{"compound": "D022 TiAl3", "space_group": "No. 139", "system": "Sb substitutional on Ti, 11.1% Sb", "method": "r2SCAN+D3(BJ)", "electronic DOS in a window of about ±0.4 eV centered on the Fermi energy [states/eV per atom]": 0.376}
{"compound": "Ta5Mo3", "space_group": "Pmm2", "method": "r²SCAN", "electronic DOS in a window of about ±0.4 eV centered on the Fermi energy [states/eV per atom]": 0.865}
{"compound": "Y3TaPt12", "space_group": "No. 123", "system": "neutral Y vacancy (site 1 of 2), 32-atom cell", "method": "vdW-DF3-opt2", "electronic DOS in a window of about ±0.4 eV centered on the Fermi energy [states/eV per atom]": 0.613}
{"compound": "TaW6Mo", "space_group": "No. 123", "method": "r²SCAN", "electronic DOS in a window of about ±0.4 eV centered on the Fermi energy [states/eV per atom]": 0.382}